{"formula": "tetragonal Zr2NbCN2", "sg": "I4/mmm", "xc": "r²SCAN", "total magnetic moment per atom [Bohr magnetons per atom]": 0.0}
{"formula": "CaTlGa", "sg": "P-6m2", "xc": "PBE", "total magnetic moment per atom [Bohr magnetons per atom]": 0.0}
{"formula": "orthorhombic AgHgNO3", "sg": "Imm2", "xc": "HSE06+D3", "total magnetic moment per atom [Bohr magnetons per atom]": 0.0}
{"formula": "hexagonal Ra3PdNH3", "sg": "P63/m", "xc": "r²SCAN", "total magnetic moment per atom [Bohr magnetons per atom]": 0.0}
{"formula": "RuAsP", "sg": "P21/c", "xc": "r2SCAN+rVV10", "total magnetic moment per atom [Bohr magnetons per atom]": 0.0}
{"formula": "Sc3AgBe3Si2", "sg": "P-62m", "xc": "r²SCAN", "total magnetic moment per atom [Bohr magnetons per atom]": 0.0}
{"formula": "hexagonal RbSb4O6Cl", "sg": "P6/mmm", "xc": "r2SCAN+rVV10", "total magnetic moment per atom [Bohr magnetons per atom]": 0.0}
{"formula": "trigonal BaHg2P2", "sg": "P-3m1", "xc": "r²SCAN", "total magnetic moment per atom [Bohr magnetons per atom]": 0.0}